DFT results

Formula  System  Functional  Remark  ⁷⁵As nuclear quadrupole coupling constant [MHz]  net unpaired spin inside the atomic Voronoi polyhedron [electrons]
gallium arsenide  N_As–O_As complex, charge 0, spin 1/2, about Cs symmetry, nucleus: As with 4 Ga at 2.44 to 2.55 Å, 2.55 Å from the atom with the most spin, mean of 2 alike  r²SCAN on HSE06 geometries  this charge is never the stable one  28.0  0.073